formula  symmetry  system  theory  remark  result  observed
ordered In₀.₇₅Al₀.₂₅As  #8  -  DFT-PBE  -  shortest In–neighbor distance in the first coordination shell 2.640 angstrom; distance from indium to the furthest atom in its first coordination sphere 2.701 angstrom  -
Hf5N5O2  C2/m  -  DFT-PBEsol  -  V/N 11.3 A^3/atom  -
TeMoO₆  #123  -  DFT-r2SCAN  -  calculated minimum direct energy gap 1.434 eV  -
Nb₅CN₄  #166  P = 6 GPa  PET-OMAD-S (machine-learned potential)  -  V/N 10.4 A^3/atom  -
NbHfPb₂O₆  #123  [100] axis strained uniaxially by -1%  DFT (LDA)  -  density of states N(E) averaged over approximately EF ± 0.2 eV 0.348 states/eV per atom; E_strained − E_unstrained 1.463 meV atom⁻¹; applied uniaxial stress (σ > 0 for tension) -3.476 GPa  -
ordered InP₀.₅As₀.₅  #6  (001) in-plane biaxial strain of +1%, no out-of-plane cell relaxation  DFT-PBEsol  -  E_strained − E_unstrained 2.287 meV atom⁻¹; average in-plane stress (tensile positive) 1.373 GPa  -
NbTaLiNaO₆  #5  (100) biaxial strain, ε = +2%  DFT-PBE  -  V/N 13.8 A^3/atom  -
Sc4InN5  R-3m  -  DFT-PBEsol  -  CBM effective mass 0.36 m_0  -
Fe₂MgO₄  #141  -  DFT-PBEsol  -  lattice constant a 5.862 angstrom; c 8.607 angstrom; volumetric mass density 4.491 g cm⁻³; mean nearest-neighbor separation 1.982 angstrom; shortest Fe–neighbor distance in the first coordination shell 1.987 angstrom; distance from iron to the furthest atom in its first coordination sphere 2.056 angstrom  Fe2MgO4 (spinel, Fd-3m): density = 4.52 g/cm³ (given as specific gravity)
Hg2MgTe3  P3m1  -  MACE-MPA-0 (machine-learned potential)  -  c44 11.17 GPa; ν (Hill average) 0.326; aggregate compressional wave velocity VP 2.938 km/s; polycrystalline transverse sound velocity 1.494 km/s; θD^el 150.6 K  -
Sc₅Y₂N₇  #71  applied [010]–[001] shear of +1.5%  DFT-PBEsol  -  mean nearest-neighbor separation 2.254 angstrom; shortest Sc–neighbor distance in the first coordination shell 2.218 angstrom; distance from scandium to the furthest atom in its first coordination sphere 2.325 angstrom  -
In2Al4N3Sb3  P3m1  -  DFT (LDA)  -  density of states N(E) averaged over approximately EF ± 0.4 eV 0.269 states/eV per atom  -
NbTaLi₂O₆  #148  [112̄0] axis strained uniaxially by +0.5%  DFT-PBEsol  -  ⟨ε⊥⟩ -0.108 %  -
SnTi₂PbSe₆  #123  -  DFT-PBE  doubtful  density of states N(E) averaged over approximately EF ± 0.2 eV 0.436 states/eV per atom  -
AlCuPd₂  #187  P = 4 GPa  DFT-PBE  -  density of states N(E) averaged over approximately EF ± 0.2 eV 0.493 states/eV per atom  -
PbAg₂O₂  #15  uniaxial ε_[100] = -3%, ε⊥ = 0  DFT-PBE  -  E_strained − E_unstrained 4.442 meV atom⁻¹; applied uniaxial stress (σ > 0 for tension) -2.320 GPa  -
β-NaS  P63/mmc  +1% uniaxial strain along [0001], other dimensions held  DFT-HSE06  -  calculated minimum direct energy gap 2.327 eV  -
W₂SSeTe₂  #156  (0001) biaxial strain, ε = +1.5%  GW (G₀W₀@PBE)  -  calculated energy band gap 0.72 eV  -
MoC2  I4/mmm  -  DFT-PBEsol  -  V/N 9.0 A^3/atom  -
NbTaCs₂O₆  #123  -  DFT (LDA)  -  c33 399.3 GPa; c44 118.7 GPa; ν (Hill average) 0.235; aggregate compressional wave velocity VP 6.905 km/s; polycrystalline transverse sound velocity 4.064 km/s; θD^el 564.3 K  -
Cd₂Mg₂Se₃Te  #156  -  DFT-PBEsol  -  hole effective mass (harmonic mean over directions) 0.397 m_0; VRH shear modulus G 13.76 GPa; Hill-averaged Young's modulus 37.57 GPa; c11 65.90 GPa; c12 39.13 GPa  -
ScGaInAs₃  #156  -  SevenNet-0 (machine-learned potential)  -  V/N 27.4 A^3/atom  -
GaAl7As8  P-4m2  +1% biaxial strain in the (001) plane  DFT-PBEsol  -  V/N 23.0 A^3/atom  -
Rb3Cl2Br  P-6m2  -2.4% uniaxial strain along [0001]  HSE06@PBE  -  calculated minimum direct energy gap 5.451 eV  -